DFT results

crystal, space group, case, theory, remark, ionization potential [eV]
W2SeTe3, -, sheet, HSE06, doubtful, 5.27
magnesium fluoride (MgF₂), -, "thin film exposing the (110) face, thickness ≈ 10 Å, H substituted for the outermost F", PBEsol, -, 5.79
HfMgO₆Y₂, P2₁/c, "(010)-oriented surface, 11.3 Å thick", HISS, -, 7.40
Pt5Se7Te3, Cm, "sheet, 2 layers", r2SCAN+D3(BJ), doubtful, 5.24
Fr₂Se, -, "thin film exposing the (110) face, thickness ≈ 15 Å, K substituted for the outermost Fr", r2SCAN, -, 3.74
Cs4KAu5, P4/mmm, "(110) surface, 5.9 Å film", PBEsol, -, 2.99
O₃RuY, Pnma, "(100)-oriented surface, 8.7 Å thick", HSE06, -, 5.11
Br₆CsPbTl, P312, "(112̄0)-oriented surface, 15.1 Å thick", vdW-DF2, -, 6.92